Computed values

Within PBEsol, trigonal BiMgRaH (P3m1) is found to have an E_form of -0.62 eV atom⁻¹.
Within PBEsol, Ga6AlAs6Sb (R3m) is found to have an E_form of -0.29 eV atom⁻¹.